Compound & Space group & Case & Theory & Theoretical largest Eg near the Fermi energy [eV] & Theoretical gap between the highest occupied and lowest unoccupied levels [eV] \\
\hline
Y₂ZrO₅ & C2/c, #15 & neutral O-site vacancy (V(O)) (site 2 of 3), cell size N_atoms = 32 & optPBE-vdW & 2.992 & 0.941 \\
ordered Mg₀.₇₅Zn₀.₂₅Se & P4̄3m, #215 & - & DD-r²SCANH & 4.007 & 4.007 \\
CsNaC2 & Pbcm & N substituting for C (5-fold site), 1 in 16 & DFT (LDA) & 2.973 & 0.000 \\
Cd₂Zn₂S₃Te & Pm, #6 & Al at the Zn position (Al(Zn)) (next to 3 S and 1 Te), site fraction 1/8 & DFT-HSE06 & 1.488 & 0.000 \\